Simulation summary

* Cu3Ni2Zr in P6/mmm: PBEsol stiffness matrix element C33 305.4 GPa, stiffness matrix element C44 63.02 GPa, isotropic Poisson ratio (VRH) 0.310, longitudinal sound velocity vl (polycrystalline) 5.709 km s⁻¹, aggregate shear-wave velocity VS 2.998 km s⁻¹, θD^el 425.6 K
* BaCsN3O6 in R3: PBEsol stiffness matrix element C33 20.34 GPa, stiffness matrix element C44 8.51 GPa, isotropic Poisson ratio (VRH) 0.347, longitudinal sound velocity vl (polycrystalline) 2.659 km s⁻¹, aggregate shear-wave velocity VS 1.287 km s⁻¹, θD^el 162.0 K
* Sn2ZrO6 in P-31m: PBEsol stiffness matrix element C33 223.4 GPa, stiffness matrix element C44 127.0 GPa, isotropic Poisson ratio (VRH) 0.288, longitudinal sound velocity vl (polycrystalline) 7.062 km s⁻¹, aggregate shear-wave velocity VS 3.850 km s⁻¹, θD^el 554.8 K
* ZrHfIr6 in P4/mmm: PBEsol stiffness matrix element C33 446.9 GPa, stiffness matrix element C44 224.7 GPa, isotropic Poisson ratio (VRH) 0.267, longitudinal sound velocity vl (polycrystalline) 5.192 km s⁻¹, aggregate shear-wave velocity VS 2.929 km s⁻¹, θD^el 392.0 K
* Hf2TiS2Se4 in P3m1: rVV10 stiffness matrix element C33 44.00 GPa, stiffness matrix element C44 11.07 GPa, isotropic Poisson ratio (VRH) 0.239
* Sc2HfAlC in P4/mmm: PBEsol stiffness matrix element C33 317.9 GPa, stiffness matrix element C44 88.44 GPa, orientationally averaged unscreened plasma frequency 3.237 eV, ωp (basal plane) 3.095 eV, unscreened plasma frequency along c 3.503 eV, direction-averaged ρλ 20.13 10⁻¹⁶ Ω m²
* GaKSi in P-6m2: PBEsol stiffness matrix element C33 47.14 GPa, stiffness matrix element C44 12.83 GPa, isotropic Poisson ratio (VRH) 0.209, longitudinal sound velocity vl (polycrystalline) 4.937 km s⁻¹, aggregate shear-wave velocity VS 2.996 km s⁻¹, θD^el 330.5 K
* YLa5O9 in P3m1: PBEsol stiffness matrix element C33 139.5 GPa, stiffness matrix element C44 66.53 GPa, isotropic Poisson ratio (VRH) 0.352, longitudinal sound velocity vl (polycrystalline) 5.251 km s⁻¹, aggregate shear-wave velocity VS 2.506 km s⁻¹, θD^el 336.4 K
* ZrAuIn in P63mc: PBEsol stiffness matrix element C33 127.5 GPa, stiffness matrix element C44 59.56 GPa, orientationally averaged unscreened plasma frequency 2.336 eV, ωp (basal plane) 2.458 eV, unscreened plasma frequency along c 2.070 eV, direction-averaged ρλ 35.86 10⁻¹⁶ Ω m²
* Ni4Mo in R-3m: PBEsol stiffness matrix element C33 415.8 GPa, stiffness matrix element C44 88.53 GPa, maximum local spin moment 0.556 μ_B, isotropic Poisson ratio (VRH) 0.353, longitudinal sound velocity vl (polycrystalline) 5.837 km s⁻¹, aggregate shear-wave velocity VS 2.780 km s⁻¹
* AgLiSO4 in I-4: PBEsol+D3 stiffness matrix element C33 56.30 GPa, stiffness matrix element C44 1.10 GPa, isotropic Poisson ratio (VRH) 0.465, longitudinal sound velocity vl (polycrystalline) 3.876 km s⁻¹, aggregate shear-wave velocity VS 0.989 km s⁻¹, θD^el 140.5 K
* Nb4VRu in P4/mmm: PBEsol stiffness matrix element C33 319.3 GPa, stiffness matrix element C44 41.88 GPa, orientationally averaged unscreened plasma frequency 6.154 eV, ωp (basal plane) 6.660 eV, unscreened plasma frequency along c 4.990 eV, direction-averaged ρλ 7.491 10⁻¹⁶ Ω m²